* PdPtAgGa in #139, under biaxial strain of +2% in the (001) plane: MACE-MPA-0 (machine-learned potential) energy relative to the unstrained structure 3.526 meV per atom, average in-plane normal stress (+ tensile, − compressive) 1.769 GPa
* CN in #58, [010] axis strained by +1%, remaining dimensions unchanged: MACE-MPA-0+D3(BJ) (machine-learned potential) energy relative to the unstrained structure 0.781 meV per atom, uniaxial stress (tension positive) 4.021 GPa
* VRhZn in #129, under biaxial strain of -2% in the (001) plane: PET-OMAD-S (machine-learned potential) energy relative to the unstrained structure 5.417 meV per atom, average in-plane normal stress (+ tensile, − compressive) -3.258 GPa
* YScIn$_2$N$_4$ in #119, under biaxial strain of +1.5% in the (001) plane: MS0 energy relative to the unstrained structure 3.997 meV per atom, average in-plane normal stress (+ tensile, − compressive) 3.881 GPa
* Rb2CdF4 in I4/mmm, +0.8% biaxial strain in the (001) plane: SevenNet-0 (machine-learned potential) energy relative to the unstrained structure 0.504 meV per atom, average in-plane normal stress (+ tensile, − compressive) 0.491 GPa
* PbCd$_3$Se$_2$S$_2$ in #5, shear strain of +4.5% between the [001] and [010] directions: DFT (r2SCAN) energy relative to the unstrained structure 2.078 meV per atom, stress in shear 0.520 GPa
* zirconium germanate in #141, under biaxial strain of +0.5% in the (001) plane: optB88-vdW energy relative to the unstrained structure 0.620 meV per atom, average in-plane normal stress (+ tensile, − compressive) 1.611 GPa
* zinc-blende aluminum arsenide in #216, -1.5% [110] uniaxial strain: CHGNet 0.3.0 (machine-learned potential) energy relative to the unstrained structure 0.361 meV per atom, uniaxial stress (tension positive) -0.157 GPa
* BeHg$_3$S$_2$Se$_2$ in #42, under biaxial strain of +2% in the (001) plane, other dimensions fixed: SevenNet-0+D3(BJ) (machine-learned potential) energy relative to the unstrained structure 6.529 meV per atom, average in-plane normal stress (+ tensile, − compressive) 2.075 GPa
* thortveitite-type scandium pyrogermanate, under biaxial strain of +1.5% in the (100) plane: rigid-ion Morse (force field) energy relative to the unstrained structure 4.557 meV per atom, average in-plane normal stress (+ tensile, − compressive) 3.825 GPa
* ThCr2Si2-type SrRh$_2$As$_2$, [001] axis strained by +3.6%, remaining dimensions unchanged: CHGNet 0.3.0 (machine-learned potential) energy relative to the unstrained structure 3.779 meV per atom, uniaxial stress (tension positive) 1.635 GPa
* 2H delafossite silver aluminate, [0001] axis strained by +3%, remaining dimensions unchanged: PET-OMAD-S (machine-learned potential) energy relative to the unstrained structure 13.34 meV per atom, uniaxial stress (tension positive) 12.43 GPa
* MgGeN2 in R-3m, -3% biaxial strain in the (10-10) plane: DFT (r2SCAN) energy relative to the unstrained structure 28.87 meV per atom, average in-plane normal stress (+ tensile, − compressive) -16.82 GPa
* CdHgZn$_2$Te$_4$ in #8, +2% [100] uniaxial strain: DFT-PBEsol energy relative to the unstrained structure 2.333 meV per atom, uniaxial stress (tension positive) 1.215 GPa
* B1 gallium nitride, under biaxial strain of -3% in the (111) plane: DFT (r2SCAN) energy relative to the unstrained structure 34.97 meV per atom, average in-plane normal stress (+ tensile, − compressive) -21.08 GPa
* Be2SnGeP4 in I-4, -1.5% biaxial strain in the (001) plane, other dimensions held: DFT (r2SCAN) energy relative to the unstrained structure 5.393 meV per atom, average in-plane normal stress (+ tensile, − compressive) -3.189 GPa